Calculated properties

ωB97X-D3(BJ) predicts that gaseous GaMe(SMe)⁻ (singlet, anion of: (methanethiolato)(methyl)gallium) has a center–ligand internuclear distance R(Ga–C) of 2.082 angstrom, an interatomic distance d(Ga-S) of 2.361 angstrom and a carbon–gallium–sulfur angle of 93 deg.